Computed values

| formula | system | method | remark | result |
|---|---|---|---|---|
| IrCl(CO)<sub>3</sub> adsorbed on the Ir(111) surface precovered with 11.6 × 10^14 Al atoms/cm² | 1.03 nm² surface supercell | rev-vdW-DF2 | this method missed its lab check on clean surfaces; the surface itself rearranges; an adsorbed state may be short-lived; it may split as it lands; the search may have missed a lower arrangement of the layer | adsorbate binding energy (negative = attractive) -1.98 eV; change in E<sub>ads</sub> with respect to the pristine surface (positive = less strongly bound) 1.35 eV |
| atomic I adsorbed on Ru(0001) precovered with 2.5 acac per nm² | 1.59 nm² cell, acac: acetylacetonate | rev-vdW-DF2 | this method missed its lab check on clean surfaces | adsorbate binding energy (negative = attractive) -3.40 eV |
| HCOOH adsorbed on the Mo(321) surface precovered with 5.4 × 10^14 I atoms/cm² | 1.11 nm² surface supercell | rev-vdW-DF2 | this method missed its lab check on clean surfaces; the layer rearranges into a higher form than its reference, and a lower one may exist | adsorbate binding energy (negative = attractive) -0.52 eV; change in E<sub>ads</sub> with respect to the pristine surface (positive = less strongly bound) 1.24 eV |
| aminated m-HfO<sub>2</sub>(001) (3.8 bridging NH<sub>2</sub>, 3.8 bridging OH per nm²) with adsorbed MoF<sub>6</sub> | molecularly adsorbed at 0.95 per nm² | RPBE-D3//r²SCAN+rVV10 | not checked against measurements; the surface is metastable, as it has a lower form; at best metastable, as a reacted form is lower in r2SCAN+rVV10 | electronic adsorption energy ΔE<sub>ads</sub>, exothermic negative -0.54 eV |